Computed values

## cubic Mn in I4̄3m
r2SCAN results
nearest-neighbour Mn–Mn distance: 2.45 Å

## monoclinic Al₁₀O₁₉Si₂ in Pm
r2SCAN results
shortest Si–O bond length: 1.56 Å
shortest Al–O bond length: 1.70 Å

## rhombohedral GdLiSe₂ in R3̄m
r2SCAN results
shortest Li–Se bond length: 2.86 Å
shortest Gd–Se bond length: 2.89 Å

## orthorhombic LaNO₂Ti in I2₁2₁2₁
r2SCAN results
shortest Ti–N bond length: 1.93 Å
shortest Ti–O bond length: 1.99 Å
shortest La–O bond length: 2.45 Å

## rhombohedral CoO₂Pt in R3̄m
r2SCAN results
shortest Co–O bond length: 1.89 Å
shortest Pt–O bond length: 2.00 Å